The reaction CoCp(CO)2 → Co(C5H5)(CO)* + CO* (CoCp(CO)2 = dicarbonyl(cyclopentadienyl)cobalt) at a full inhibitor layer of acetylacetone (enol) (bound by Hacac → C5H7O2* + ½ H2; 2.5 per nm²) on clean ruthenium (0001) surface (supercell area of 1.57 nm²) was studied in rev-vdW-DF2//r2SCAN+rVV10 (remark: not checked against measurements; the inhibitors move aside, over an unknown barrier), where its final-state energy with products adsorbed, relative to reactants at infinite separation equals -1.49 eV.
Within RPBE + transition-state theory with a kT/h prefactor, intact Al–O bond near the amorphous Al2O3/amorphous InGaZn4O7 interface (1.3 Å into the amorphous Al2O3 from interface 2, total charge 0, reaction: Al-O + H2 → Al-H + H-O) (remark: one path at one site in one model; more than one step, with one saddle converged; not checked against measurements) is found to have a log10 of the ZPE-corrected forward rate constant in s⁻¹ at 125 °C of -20.3, a log10 of the ZPE-corrected forward rate constant in s⁻¹ at 400 °C of -6.5, a log10(k_rev/s⁻¹) with zero-point energy correction at 125 °C of 7.2 and a log10(k_rev/s⁻¹) with zero-point energy correction at 400 °C of 9.7.
gas-phase negative ion formation via e⁻ + SiHF2I → SiF2I⁻ + H was studied in ωB97M-V//ωB97X-D3(BJ) (remark: not checked against measurements), where its thermochemical threshold E_th(0 K) equals 0.96 eV.
Within DFT-r2SCAN, gallium arsenide [F-43m] (under [111] uniaxial compressive stress) (remark: past the first instability in r2SCAN) is found to have a compressive true stress σ_true at 20% compressive strain of 25.0 GPa, a compressive true stress σ_true at 22% compressive strain of 24.6 GPa and a compressive true stress σ_true at 24% compressive strain of 21.5 GPa.